Within DFT (PBEsol), NiWO4 [P2/c] (+1.5% uniaxial strain along [001]) is found to have a d_max from W to its first coordination shell of 2.099 Å and an average lateral strain of -0.472 %.
RuMoP [P-62m] (on the lattice of ZrMoP) was studied in DFT (PBE), where its total magnetic moment per atom equals 0.15 μB/atom.
Within DFT (r2SCAN), ordered Sr₀.₅Ba₀.₅Hf₀.₅Ti₀.₅O₃ [P4/mmm] is found to have a formation energy from the elements of -3.59 eV per atom.
Within SevenNet-l3i5 (machine-learned potential), TlMn₃Te₃ [P6₃/m] is found to have a lowest optical-branch frequency at the BZ center (negative for an imaginary mode) of 18.09 cm^-1.